the reaction SiCl3CH3* → SiCl2CH3* + Cl* on Co/Si-terminated CoSi(100) was studied in optB88-vdW//rev-vdW-DF2 (remark: the same calculation in rev-vdW-DF2 missed its lab check; an adsorbed state has a lower form, perhaps behind a barrier; DFT didn't follow the whole path), where its activation energy (E_a) relative to the adsorbed reactant state equals 0.37 eV.
CF3⁻ formation through loss of neutral C2H5 in DEA to gaseous CF3CH2CH3 (parent molecule: 1,1,1-trifluoropropane) was studied in PBE0-D3(BJ)//ωB97X-D3(BJ) (remark: not checked against measurements), where its 0 K thermochemical threshold energy equals 2.62 eV.